Calculated properties

Within r2SCAN+rVV10, skippenite (Bi2TeSe2) [R-3m] is found to have a band centre from the valence band top (filled shells, Te 5p) of -2.05 eV, an electrons per atom (filled shells, Se 4p) of 4.4 and a band centre from the valence band top (filled shells, Se 4p) of -2.33 eV. SrSmCuTe3 [Cmcm] was studied in r2SCAN+rVV10, where its band centre from the valence band top (filled shells, Te 5p) equals -2.59 eV. Within r2SCAN+rVV10, In2ZnTe3Se [P1] is found to have a band centre from the valence band top (filled shells, Te 5s) of -10.80 eV, an electrons per atom (filled shells, Te 5p) of 4.5, a band centre from the valence band top (filled shells, Te 5p) of -2.21 eV, an electrons per atom (filled shells, Se 4p) of 4.7 and a band centre from the valence band top (filled shells, Se 4p) of -2.67 eV. Within r2SCAN+rVV10, Tl3Cd2I7 [Pbam] is found to have a band centre from the valence band top (filled shells, I 5p) of -1.70 eV. Within r2SCAN+rVV10, SnSr3Te4 [P4/mmm] is found to have a band centre from the valence band top (filled shells, Te 5p) of -2.00 eV. SnCrNaSe4 [Pm] was studied in r2SCAN+rVV10, where its band centre from the valence band top (filled shells, Se 4p) equals -2.25 eV. Within DFT (r2SCAN), ScCuBaSeS2 [Cmcm] is found to have a band centre from the valence band top (filled shells, Se 4p) of -3.26 eV, an electrons per atom (filled shells, S 3p) of 5.1 and a band centre from the valence band top (filled shells, S 3p) of -3.05 eV. Cs3Sn2Br4Cl3 [Immm] was studied in r2SCAN+rVV10, where its band centre from the valence band top (filled shells, Br 4p) equals -3.39 eV, its electrons per atom (filled shells, Cl 3p) equals 5.6 and its band centre from the valence band top (filled shells, Cl 3p) equals -3.98 eV. LaAt2Br [Cmcm] was studied in r2SCAN+rVV10, where its band centre from the valence band top (filled shells, Br 4p) equals -2.60 eV. Within r2SCAN+rVV10, Nb4InTe8 [Imm2] is found to have a band centre from the valence band top (filled shells, Te 5s) of -11.17 eV, an electrons per atom (filled shells, Te 5p) of 4.2 and a band centre from the valence band top (filled shells, Te 5p) of -2.80 eV. Within r2SCAN+U, CsCaNpCl6 [P-31c] is found to have a band centre from the valence band top (filled shells, Cl 3p) of -3.01 eV. Within r2SCAN+rVV10, ScAgP2Se6 [P-31c] is found to have a band centre from the valence band top (filled shells, Se 4p) of -2.65 eV. Within DFT (r2SCAN), Zn2GeS4 [I-42m] is found to have a band centre from the valence band top (filled shells, S 3p) of -2.29 eV. Within r2SCAN+rVV10, HfK2Br5Cl [I4mm] is found to have a band centre from the valence band top (filled shells, Cl 3p) of -2.19 eV. ThCs4Se4 [C2/m] was studied in r2SCAN+rVV10, where its band centre from the valence band top (filled shells, Se 4p) equals -0.93 eV. Within DFT (r2SCAN), Ca2GeAs2 [P21/c] is found to have a band centre from the valence band top (filled shells, As 4p) of -2.03 eV. Within r2SCAN+rVV10, ScPu2Br6 [C2/m] is found to have a band centre from the valence band top (filled shells, Br 4p) of -4.98 eV. GdBa2Cl7 [P21/c] was studied in r2SCAN+rVV10, where its band centre from the valence band top (filled shells, Cl 3p) equals -1.36 eV. Ga2Ba3As4 [C2/c] was studied in r2SCAN+rVV10, where its band centre from the valence band top (filled shells, As 4s) equals -9.99 eV, its electrons per atom (filled shells, As 4p) equals 4.3 and its band centre from the valence band top (filled shells, As 4p) equals -1.86 eV. Within r2SCAN+rVV10, MnPbCaSe3 [Cmcm] is found to have a band centre from the valence band top (filled shells, Se 4p) of -2.01 eV. Within DFT (r2SCAN), UZnSr2S5 [Cmc21] is found to have a band centre from the valence band top (filled shells, S 3p) of -3.11 eV. Within r2SCAN+U+rVV10, In2MnPbI6 [R3] is found to have a band centre from the valence band top (filled shells, In 5s) of -2.49 eV, an electrons per atom (filled shells, In 5p) of 0.9, an electrons per atom (filled shells, I 5p) of 5.4 and a band centre from the valence band top (filled shells, I 5p) of -1.91 eV. Within r2SCAN+rVV10, ThNa2Te3 [C2/m] is found to have a band centre from the valence band top (filled shells, Te 5p) of -1.25 eV. UCaCsI6 [P-31c] was studied in r2SCAN+U, where its band centre from the valence band top (filled shells, I 5p) equals -2.37 eV.